Formula & System & Method & Remark & Mean phonon-defect scattering rate at 0.5 THz (mass perturbation only) [ns⁻¹] & Mean phonon-defect scattering rate at 1 THz (mass perturbation only) [ns⁻¹] & Mean phonon-defect scattering rate at 1.5 THz (mass perturbation only) [ns⁻¹] & Mean phonon-defect scattering rate at 2 THz (mass perturbation only) [ns⁻¹] & Mean phonon-defect scattering rate at 3 THz (mass perturbation only) [ns⁻¹] & Mean phonon-defect scattering rate at 4 THz (mass perturbation only) [ns⁻¹] \\
\hline
zinc-blende GeSi & rhodium on the germanium site, ordered structure, neutral charge state with 1 unpaired electron, defect concentration 1×10²⁰ cm⁻³ & HSE06 (partly with r2SCAN force constants) + T-matrix and Boltzmann transport & the same calculation in r2SCAN missed its lab check; leaves out scattering by the defect's spin or reorientation; rough, as its electronic state depends on the k-points; the real, disordered material conducts heat much less well & 0.0017 & 0.030 & 0.20 & 1.0 & 15 & 10 \\